First-principles data

Formula	Symmetry	Case	Method	Remark	Result
HfV₃O₉	Cc	-	r2SCAN+U	-	D_calc 3.61 g cm⁻³; signed distance to the hull of all other phases (positive above) 51 meV/atom
Li₁₁Mg₂Ga₅Al₆O₂₄	C2/m	-	G0W0 with spin-orbit coupling	-	theoretical band gap 8.07 eV
NiMnAl₄O₉	Cc	-	r2SCAN+U	-	D_calc 4.59 g cm⁻³; signed distance to the hull of all other phases (positive above) 38 meV/atom
Ca3EuSe2S2	I4/mmm	face: (0 0 1)	r2SCAN+rVV10	100% if the elements aren't told apart	area fraction of the dominant facet family in the Wulff shape 66 %
DyMnGa	P6̄2m	-	DFT-r2SCAN	4f moments left out; the magnetic order is undecided	net spin moment 0.52 μB per atom
AlTi6O3	P63/mmc	-	DFT-PBEsol	-	D_calc 4.93 g cm⁻³; Fermi-level density of states 0.30 per eV per atom
Pt₆Pb₂Si (101̄0) surface	P6̄2m	slab: large	learned potential, on a structure that it relaxed and DFT didn't	-	O adsorption energy from a machine-learned potential (geometry optimized with that potential, not DFT) 1.62 eV; E_ads of OH (MLIP energy and geometry, no DFT relaxation) 0.43 eV; adsorption energy difference (O minus OH) from a machine-learning interatomic potential at its own optimized geometry without DFT reoptimization 1.18 eV
Sr₇Pb₂Ta₂N₆	C2	-	DFT-r2SCAN	-	D_calc 6.07 g cm⁻³; signed distance to the hull of all other phases (positive above) 50 meV/atom; cohesive energy Ec 4.80 eV/atom
Mg3ZnInGa7Te16	P-4	-	DFT-r2SCAN	-	net spin moment 0.00 μB per atom
NaW₃C₂N₂	P3̄m1	-	DFT-r2SCAN	the magnetic order is undecided	net spin moment 0.00 μB per atom
NdMoN3	R3c	-	DFT-HSE06	4f levels left out	theoretical band gap 2.00 eV
LiNi₂Sn₂ (112̄0) surface	P3̄m1	spin polarisation off	DFT-r2SCAN	-	WF 4.20 eV
ZnBeGeSiN₄	Pmc2₁	-	HSEsol	-	net spin moment 0.00 μB per atom
Hf₁₄Os₂₀Ga₁₁	I4/m	-	DFT-r2SCAN	-	bulk modulus B0 230 GPa
alpha-oxovanadium(IV) sulfate	-	-	r2SCAN+rVV10	-	net spin moment 0.14 μB per atom
ZrTa2	I4/mmm	-	DFT-PBEsol	-	bulk modulus B0 146 GPa
NaCaPr6Ni16In16	C2/m	(001) surface	RPBE	relaxed again to a volume 9% larger than its try's	energy of carbon adsorption with the revised Perdew–Burke–Ernzerhof (RPBE) functional 2.43 eV; energy of oxygen adsorption with the revised Perdew–Burke–Ernzerhof (RPBE) functional -0.55 eV; RPBE adsorption energy difference E_ads(C) − E_ads(O) 2.98 eV
In₁₂Sn₅Te₁₂	I4̄3m	-	DFT-PBEsol	-	formation energy per atom -0.20 eV/atom
K₂Mo₃Se₄	Pm3̄m	-	DFT-r2SCAN	-	net spin moment 0.00 μB per atom
Ir15Ga16	R-3m	-	DFT-r2SCAN	-	D_calc 15.14 g cm⁻³; signed distance to the hull of all other phases (positive above) 6 meV/atom; cohesive energy Ec 5.36 eV/atom; Fermi-level density of states 0.20 per eV per atom
Ba4W3O12	R-3m	-	DFT-r2SCAN	-	mean atomic volume 14.0 Å3/atom
Y₈C₃N	R3̄m	-	r2SCAN+rVV10	-	shear modulus G 33 GPa; Young's modulus E 85 GPa
TlIn2F7	Imm2	-	derived from HSE06, and from the study of self-trapping (r2SCAN+rVV10, with the carrier's self-interaction removed), with any spin-orbit correction	-	theoretical energy gap, corrected for any spin-orbit coupling, minus the depth of the self-trapped hole (STH) state measured from the VBM 2.10 eV
CsYO2	P63/mmc	-	r2SCAN+rVV10	-	D_calc 5.79 g cm⁻³; signed distance to the hull of all other phases (positive above) -61 meV/atom; cohesive energy Ec 5.68 eV/atom